We ran r²SCAN on the (2-1-14) face of trigonal SrIr2O6 [P-31m] (outermost layer SrO (out of SrIr2O2), subsurface 2 O, Ir2O (out of SrIr2O2) and 2 O) and found that its local magnetic moment of the topmost Ir atoms is 0.27 μB. We ran r2SCAN+U on the (100) face of orthorhombic Bi3FeO6 [Cmc21] (outermost layer Bi, subsurface O) and found that its local magnetic moment of the topmost Fe atoms is 3.82 μB. When the (20-1) surface of brezinaite (Cr3S4) [C2/m] (ending in S over Cr) is calculated with r²SCAN, the local magnetic moment of the topmost Cr atoms is 2.70 μB. When the (10-1) face of monoclinic Fe3Al8 [C2/c] (outermost layer 2 Al, subsurface Al) is calculated with r²SCAN, the local magnetic moment of the topmost Fe atoms is 1.23 μB. We ran r²SCAN on the (10-1) face of monoclinic YRuO4 [P21/c] (outermost layer 2 O, subsurface O) and found that its local magnetic moment of the topmost Ru atoms is 0.24 μB. We ran r²SCAN on the (110) surface of L12 Fe3Ga [Pm-3m] (ending in half a plane of Fe over FeGa) and found that its local magnetic moment of the topmost Fe atoms is 2.92 μB. When the (10-10) face of trigonal CaCo2F6 [P-31m] (outermost layer CoF2, subsurface CaF2) is calculated with r2SCAN+U, the local magnetic moment of the topmost Co atoms is 2.50 μB. We ran r²SCAN on the (10-10) face of trigonal NiRh3Ga2 [P-3m1] (outermost layer RhGa, subsurface NiRh) and found that its local magnetic moment of the topmost Rh atoms is 0.55 μB and its local magnetic moment of the topmost Ni atoms is 1.05 μB.